DFT results

| formula | theory | formation energy from the elements [eV per atom] |
|---|---|---|
| cubic CuTi2S4 | PBEsol | -1.23 |